Calculated properties

formula; system; theory; length of the shortest molybdenum–molybdenum bond [Å]; longest Mo–Mo bond length [Å]; Mo–Hf bond length to the adsorbate [Å]
pristine Mo(110); "surface Mo atom (bonded to 10 Mo, and to Hf of the adsorbate; 0.1 Å below the adsorbate-free surface's top heavy atom) beside intact adsorbed HfF4, at a coverage of 0.89/nm²"; r2SCAN+rVV10; 2.61; 3.26; 2.80